GaAlSb₂ [I4̄2d] | MS0 | direction-averaged hole mass m_h (harmonic mean) 0.140 m_0
NaLiFe₂P₂ [P4mm], Se(P) (site 2 of 2), site fraction 1/8 | hybrid DFT (HSE06) (remark: doubtful: the cells may be in different spin or electronic states, so their differences needn't come from the stated change) | electronic DOS in a window of about ±0.4 eV centered on the Fermi energy 0.171 states/eV per atom
BaZnSe₂ [P4₂/m], (101) slab, slab thickness = 4.3 Å | hybrid DFT (HSE06) | calculated smallest direct gap 3.023 eV
HfGeN₂O [Cc], (010) slab, slab thickness = 6.2 Å | hybrid DFT (HSE06) (remark: doubtful: the cells may differ in a second way, such as a distortion that only some of them made, so their differences needn't come from the stated change) | conduction band minimum below the vacuum level 3.14 eV
KLa₂TaO₆ [C2/m], neutral V(K), 40 atoms per supercell | r²SCAN+D3(BJ) | net spin magnetic moment per cell 0.998 Bohr magnetons | highest spin moment of any atom 0.123 Bohr magnetons
NaMg₂AlSe₄ [I4̄2m], (100) slab, slab thickness = 9.4 Å | SOGGA (remark: doubtful: it includes the strain energy of another functional's geometry) | surface formation energy 0.63 J m⁻²
In₄AsSb₃ [C2/m] | r²SCAN+D3(BJ)-ATM | electronic DOS in a window of about ±0.2 eV centered on the Fermi energy 0.560 states/eV per atom
Pb₆S₂Se₃Te [P3m1], neutral V(Pb) (site 6 of 6), 36-site supercell, all Δμ = 0 relative to the elemental phases | DFT (r2SCAN) | E_f 2.45 eV
Co₄Ni [Immm], (001) slab, slab thickness = 6.1 Å | DFT (PBEsol) | electronic DOS in a window of about ±0.2 eV centered on the Fermi energy 1.119 states/eV per atom | spin polarisation of the electronic states near the Fermi level -71.84 % | highest spin moment of any atom 1.854 Bohr magnetons
HgZn2SSe2 [P3m1], Li substituting for Hg, 1 in 4 | DFT (r2SCAN) (remark: doubtful: the moment doesn't fit the electron count, so bands are partly filled on this k-mesh) | net spin magnetic moment per cell 0.556 Bohr magnetons | highest spin moment of any atom 0.125 Bohr magnetons
CuS2 [R-3m] | r²SCAN+D3(BJ)-ATM | E_f -0.24 eV/atom
VSn₂S₆ [R3̄] | BEEF-vdW | electronic DOS in a window of about ±0.2 eV centered on the Fermi energy 0.377 states/eV per atom